DFT results

HSE06 on r2SCAN geometries gives a Ga atom (bonded to 4 O at 1.78 to 1.91 Å) in InGaZnO4 quenched into the amorphous state at 3 K ps⁻¹ (non-defective cell, melt-quench realization 8) (remark: such values missed their lab check; a learned potential made the glass) a ⁷¹Ga QCC (C_Q) of -21.3 MHz.